HSE06 gives a nearest-neighbor Au_{Si}–Te_{Si} pair in diamond cubic Si in Fd-3m (charge 0, spin 1/2, about Cs symmetry, nucleus: Si with 4 Si at 2.34 to 2.36 Å, 5.77 Å from the atom with the most spin, mean of 2 alike) (remark: the isotropic part lacks core polarization) a principal ²⁹Si hyperfine value (smallest in size) of -8.49 MHz, a principal ²⁹Si hyperfine value (middle in size) of -8.74 MHz and a principal ²⁹Si hyperfine value (largest in size) of -14.7 MHz.

HSE06 gives a nearest-neighbor Ge_{Si}–O_{C} pair in 4H-SiC (4H polytype, charge +1, spin 1/2, on the hexagonal site of C and the quasi-cubic site of Si, about Cs symmetry, nucleus: Si with 4 C at 1.87 to 1.89 Å, 3.09 Å from the atom with the most spin, mean of 2 alike) (remark: the isotropic part lacks core polarization) a principal ²⁹Si hyperfine value (smallest in size) of -17.1 MHz, a principal ²⁹Si hyperfine value (middle in size) of -17.7 MHz and a principal ²⁹Si hyperfine value (largest in size) of -20.2 MHz.